Pd-Pt compound PdPt$_{7}$ (Fm$\bar{3}$m) by DFT-r2SCAN => density 20.08 g/cm³, energy above competing phases -3 meV/atom, cohesive energy 5.50 eV/atom
LaNiBN (P4/nmm), (001)-oriented surface, spin polarization neglected by DFT-r2SCAN => surface energy 1.0 J/m2
Ba-Ca-Bi compound BaCaBi$_{3}$ (Pnna) by r2SCAN+rVV10 => net moment 0.0 μB/atom
DyCu3S3 (R-3) by DFT-r2SCAN => bulk modulus 85 GPa
titanium tin silicide (Ti$_{8}$SnSi$_{7}$) (P$\bar{1}$) by DFT-r2SCAN => bulk modulus 145 GPa
Ti-Bi compound TiBi$_{2}$ (I4/mcm), (110)-oriented surface by DFT-r2SCAN => surface energy 0.6 J/m2
CaTi2O4 (Cmcm) by DFT-r2SCAN => density 4.44 g/cm³, energy above competing phases 32 meV/atom, cohesive energy 6.49 eV/atom, states at Fermi level 0.39 per eV per atom
TlBSe$_{3}$ (Cc) by DFT-HSE06 => computed band gap 1.7 eV
Lu2Si2O7 (C2/m) by r2SCAN+rVV10 => energy of formation -3.5 eV/atom
LiNbO3-type magnesium metastannate by r2SCAN+rVV10 => bulk modulus 179 GPa
nickel palladium telluride (NiPdTe) (Pnma) by DFT-PBEsol => density 10.01 g/cm³, energy above competing phases 1 meV/atom, states at Fermi level 0.48 per eV per atom
α-BaZn$_{2}$As$_{2}$ (Pnma) by PBEsol-1/2 => excess of the least direct gap over the band gap in PBEsol-1/2 0.00 eV
Sc7Pt2S2 (Imm2), (011) surface by DFT-r2SCAN => surface energy 1.0 J/m2
U$_{2}$V$_{2}$O$_{11}$ (uranyl divanadate) (P2$_{1}$/c), (100)-oriented surface by DFT-r2SCAN => surface energy 0.3 J/m2
Nb-Pd-In compound Nb$_{2}$PdIn (Pmma) by DFT-r2SCAN => elongation of the equilibrium shape 1.03, flatness of the equilibrium shape 1.51, share of the equilibrium shape on its main form of face 34 %, mean surface energy of the equilibrium shape 1.515 J/m², formation energy of a 5 nm particle -0.096 eV per atom, sphericity of the equilibrium shape 0.91
SrAs$_{3}$ (strontium triarsenide) (C2/m) by DFT-HSE06 => net moment 0.0 μB/atom
Be$_{15}$SnTe$_{8}$S$_{8}$ (C2) by r2SCANh => energy of formation -0.7 eV/atom
Cu-Zn-Ga compound Cu$_{4}$Zn$_{3}$Ga$_{2}$ (R$\bar{3}$m) by DFT-r2SCAN => shear modulus 36 GPa, Young's modulus 96 GPa
kieserite (MgSO$_{4}$·H$_{2}$O) by r2SCAN+rVV10 => energy of formation -1.8 eV/atom; vs measured: formation enthalpy = -382.9 kcal/mol for MgSO4(H2O)1, or -1.845 eV/atom (298 K, crystalline)
hafnium platinum silicide (HfPtSi) (Pnma), (210)-oriented surface, slab: large by BEEF-vdW, on RPBE's structures => adsorption energy of C by BEEF-vdW 1.95 eV, adsorption energy of O by BEEF-vdW -1.95 eV, adsorption energy of C less that of O by BEEF-vdW 3.897 eV
Hf6Nb30C37 (P-31m), no spin by DFT-r2SCAN => energy of formation -0.6 eV/atom
BiCu2O4 (I41/a), (110) surface by DFT-r2SCAN => surface energy 0.9 J/m2
orthorhombic strontium stannate (Pnma) by DFT-PBEsol => density 6.39 g/cm³, energy above competing phases -27 meV/atom; vs measured: density = 6.56 g/cm³ (orthorhombic, powder, X-ray density)
ZrTaB4 (P6/mmm) by DFT-r2SCAN => bulk modulus 278 GPa
Ag$_{3}$Sc(PO$_{4}$)$_{2}$ (C2/m), (112)-oriented surface by r2SCAN+rVV10 (remark: a learned potential puts a cut that couldn't be used 0.06 J/m² lower; the crystal distorts in a learned potential) => semilocal electron affinity 3.99 eV, semilocal ionisation energy 6.09 eV
lead manganese zirconium oxide (Pb$_{7}$MnZr$_{8}$O$_{24}$) (Pm) by DFT-PBEsol (remark: the magnetic order is undecided) => largest atomic moment 3.90 μB, magnetisation 0.11 T, lead of parallel spins over the best other order 0.0 meV per magnetic atom
Fe-Co compound FeCo$_{8}$ (I4/mmm), isolated Ir impurity by DFT-r2SCAN => heat of solution of Ir -0.33 eV, heat of solution of Ir at saturation -0.33 eV, change of volume by one atom of Ir 4.3 Å³
strontium yttrium zirconium oxide (Sr$_{23}$YZr$_{4}$O$_{32}$) (Cmmm) by r2SCAN0 => volume 17 Å³/atom
ZrMnFe (Amm2) by DFT-PBEsol (remark: 29% if the elements aren't told apart) => share of the equilibrium shape on its main form of face 19 %
L12 hafnium trialuminide, $\mathrm{Se_{i}}$ center by DFT-r2SCAN => volume that one added Se atom takes up 24.4 Å³, change of the cell's net moment with one Se atom added 0.00 μB
scandium gallium oxide (ScGaO$_{3}$) (P6$_{3}$cm) by the study of doping limits (r2SCAN, against HSE06's band edges) => p-type doping limit above the valence-band top 1.31 eV, n-type doping limit below the conduction-band bottom 0.21 eV
Zr-Ni-Ir compound ZrNiIr (Imma), (110)-oriented surface, spin polarization neglected by DFT-r2SCAN => surface energy 2.2 J/m2